Calculated properties

Compound & Space group & Case & Theory & Remark & Result \\
\hline
cubic LiZrPtIn & F-43m, #216 & - & WC & - & m$_h$* (harmonic average over directions) 0.741 m_0 \\
monoclinic H$_{4}$K$_{4}$SSe$_{2}$Te & Cm & - & r²SCAN+D3(BJ)-ATM+SOC & - & m$_h$* (harmonic average over directions) 0.912 m_0 \\
rhombohedral CaY$_2$SnO$_6$ & R3, #146 & - & LMBJ & doubtful & m$_h$* (harmonic average over directions) 3.040 m_0 \\
Cd3PCl3 & Pm & - & BEEF-vdW & - & m$_h$* (harmonic average over directions) 0.358 m_0 \\
orthorhombic CuS$_2$Cl & C222$_1$, #20 & - & vdW-DF3-opt2 & - & m$_h$* (harmonic average over directions) 1.154 m_0; largest normal-mode wavenumber at the simulation cell's Brillouin-zone center 624.1 cm^-1 \\
LuInC3N6 & R3 & - & LDA & - & m$_h$* (harmonic average over directions) 1.468 m_0 \\
tetragonal AgZn$_2$InSe$_4$ & I-42m, #121 & - & TM & - & m$_h$* (harmonic average over directions) 0.210 m_0 \\
cubic SrCaSc$_4$O$_8$ & F-43m, #216 & - & MS1 & - & m$_h$* (harmonic average over directions) 1.655 m_0; excess enthalpy over a mechanical mixture of Fd-3m CaSc$_2$O$_4$ and Fd-3m SrSc$_2$O$_4$ 3.308 meV/atom \\
monoclinic YScAlN$_3$ & C2/m, #12 & - & GGA-PBEsol & doubtful: the gap is so narrow that the bands may be inverted & m$_h$* (harmonic average over directions) 0.425 m_0 \\
monoclinic MgBe$_2$Se$_3$ & Cc, #9 & - & GGA-PBEsol & - & m$_h$* (harmonic average over directions) 0.454 m_0; polycrystalline shear modulus in the Voigt-Reuss-Hill approximation 32.61 GPa; Young's modulus (Voigt–Reuss–Hill average) 84.03 GPa; Poisson's ratio from the Hill-averaged bulk and shear moduli 0.288; polycrystalline longitudinal sound velocity 5.273 km s⁻¹; speed of sound (shear waves, polycrystal) 2.875 km s⁻¹ \\
cubic SrTiIrGa & F-43m, #216 & - & r²SCAN & - & m$_h$* (harmonic average over directions) 0.482 m_0 \\
rhombohedral Pb$_2$TeBr$_2$ & R-3m, #166 & - & rVV10 & - & m$_h$* (harmonic average over directions) 0.640 m_0; polycrystalline shear modulus in the Voigt-Reuss-Hill approximation 11.51 GPa; Young's modulus (Voigt–Reuss–Hill average) 29.81 GPa; elastic stiffness c11 46.58 GPa; elastic stiffness c12 15.33 GPa \\
tetragonal ordered MgS$_{0.2}$Te$_{0.8}$ & I-4, #82 & - & LDA & - & m$_h$* (harmonic average over directions) 0.469 m_0 \\
CsRb2KH4 & P4/mmm & - & r²SCAN+D3(BJ) & - & m$_h$* (harmonic average over directions) 0.792 m_0; largest normal-mode wavenumber at the simulation cell's Brillouin-zone center 662.7 cm^-1 \\
monoclinic YScInGaN$_4$ & Pm, #6 & - & r²SCAN+D3(BJ) & - & m$_h$* (harmonic average over directions) 1.186 m_0; largest normal-mode wavenumber at the simulation cell's Brillouin-zone center 644.0 cm^-1; excess enthalpy over a mechanical mixture of Amm2 Sc$_2$InGaN$_4$ and Amm2 Y$_2$InGaN$_4$ 14.26 meV/atom \\
rhombohedral Sc$_2$LiCuO$_4$ & R-3m, #166 & 1/1 SL & LDA & doubtful & m$_h$* (harmonic average over directions) 8.454 m_0 \\
Ba3Cd3SbAs2H3 & R3 & - & r²SCAN+SOC & - & m$_h$* (harmonic average over directions) 0.223 m_0 \\
rhombohedral Cd$_3$HgSTe$_3$ & R3m, #160 & - & r²SCAN & doubtful: the gap is so narrow that the bands may be inverted & m$_h$* (harmonic average over directions) 0.095 m_0 \\
Lu5ScWO12 & P1 & - & GGA-PBEsol & doubtful & m$_h$* (harmonic average over directions) 2.245 m_0 \\
tetragonal Ca$_2$Li$_2$SeTeF$_2$ & P4mm, #99 & - & vdW-DF & - & m$_h$* (harmonic average over directions) 0.660 m_0 \\
monoclinic Ag$_3$In$_2$GaO$_6$ & C2/m, #12 & - & GGA-PBEsol & doubtful & m$_h$* (harmonic average over directions) 0.797 m_0 \\
rhombohedral VInO$_3$ & R-3, #148 & - & MS-B86bl & - & m$_h$* (harmonic average over directions) 4.543 m_0; maximum local spin moment 1.849 Bohr magnetons \\
orthorhombic ordered Hf$_{0.5}$Ti$_{0.5}$S$_2$ & Pmn2$_1$, #31 & - & r²SCAN & - & m$_h$* (harmonic average over directions) 1.012 m_0 \\
tetragonal Ag$_2$GaBO$_4$ & I-4, #82 & - & TASK & doubtful & m$_h$* (harmonic average over directions) 3.116 m_0 \\
tetragonal barium aluminum niobate & P4/mmm, #123 & - & GGA-PBEsol & doubtful & m$_h$* (harmonic average over directions) 1.486 m_0 \\
chalcopyrite CuBTe$_2$ & - & - & LDA & - & m$_h$* (harmonic average over directions) 0.215 m_0; polycrystalline shear modulus in the Voigt-Reuss-Hill approximation 49.23 GPa; Young's modulus (Voigt–Reuss–Hill average) 124.3 GPa; elastic stiffness c11 134.5 GPa; elastic stiffness c12 63.53 GPa \\
trigonal SrAg$_2$Se$_2$ & P-3m1, #164 & - & r²SCAN & - & m$_h$* (harmonic average over directions) 0.303 m_0; polycrystalline shear modulus in the Voigt-Reuss-Hill approximation 18.64 GPa; Young's modulus (Voigt–Reuss–Hill average) 50.05 GPa; elastic stiffness c11 85.12 GPa; elastic stiffness c12 38.79 GPa \\
NaCuHgHfSSe3 & P1 & - & TASK & - & m$_h$* (harmonic average over directions) 1.715 m_0 \\
Hf2SnS3Se3 & R3 & - & r²SCAN+rVV10 & - & m$_h$* (harmonic average over directions) 0.345 m_0 \\
trigonal H$_2$As$_2$ZrO$_6$ & P-3m1, #164 & - & OFR2 & - & m$_h$* (harmonic average over directions) 2.086 m_0 \\
rhombohedral InAlO$_3$ & R32, #155 & - & GGA-PBEsol & doubtful & m$_h$* (harmonic average over directions) 1.718 m_0 \\
trigonal Ge$_2$Sn$_4$Se$_5$Te & P3m1, #156 & - & r²SCAN & doubtful & m$_h$* (harmonic average over directions) 0.180 m_0 \\